Calculated properties

compound  space group  theory  result
Hf2Ta5Fe6  R-3m  r²SCAN  Fe-projected spin moment magnitude from a calculation with spin-orbit coupling 2.23 Bohr magnetons
Ca3UTi4O12  Pm  r2SCAN+U  U-projected spin moment magnitude from a calculation with spin-orbit coupling 2.05 Bohr magnetons; Ti-projected spin moment magnitude from a calculation with spin-orbit coupling 0.27 Bohr magnetons; net spin magnetisation including spin-orbit coupling 3.89 μB per formula unit
Rb2NpSnTe4  P2/m  r2SCAN+rVV10  Np-projected spin moment magnitude from a calculation with spin-orbit coupling 3.19 Bohr magnetons
HfNiPt6  P4/mmm  r²SCAN  Ni-projected spin moment magnitude from a calculation with spin-orbit coupling 1.09 Bohr magnetons
Tl2MnCl4  P21/m  r2SCAN+U+rVV10  Mn-projected spin moment magnitude from a calculation with spin-orbit coupling 4.28 Bohr magnetons
Y2CrPt3Ge4  P-4m2  r²SCAN  Cr-projected spin moment magnitude from a calculation with spin-orbit coupling 3.03 Bohr magnetons
CrSnS2  C2/m  r²SCAN  Cr-projected spin moment magnitude from a calculation with spin-orbit coupling 2.66 Bohr magnetons
FrFe2Cl8  C2/m  r2SCAN+U+rVV10  Fe-projected spin moment magnitude from a calculation with spin-orbit coupling 3.79 Bohr magnetons
TlCoIrCl6  C2  r2SCAN+U+rVV10  Co-projected spin moment magnitude from a calculation with spin-orbit coupling 2.67 Bohr magnetons
CaPaCl6  C2/m  r2SCAN+rVV10  Pa-projected spin moment magnitude from a calculation with spin-orbit coupling 0.86 Bohr magnetons; net spin magnetisation including spin-orbit coupling 0.93 μB per formula unit
Gd7RuI12  R-3  r2SCAN+rVV10  Ru-projected spin moment magnitude from a calculation with spin-orbit coupling 0.43 Bohr magnetons
CuPtWO6  Pc  r²SCAN  Cu-projected spin moment magnitude from a calculation with spin-orbit coupling 0.66 Bohr magnetons
La2CoSn4  Amm2  r²SCAN  Co-projected spin moment magnitude from a calculation with spin-orbit coupling 1.32 Bohr magnetons
Rb3USe4  P2/c  r2SCAN+rVV10  U-projected spin moment magnitude from a calculation with spin-orbit coupling 1.21 Bohr magnetons
TlCeBr4  C2/c  r2SCAN+U  Ce-projected spin moment magnitude from a calculation with spin-orbit coupling 0.99 Bohr magnetons; net spin magnetisation including spin-orbit coupling 0.99 μB per formula unit
SnMoF6  C2/m  r2SCAN+U  Mo-projected spin moment magnitude from a calculation with spin-orbit coupling 1.10 Bohr magnetons; net spin magnetisation including spin-orbit coupling 2.00 μB per formula unit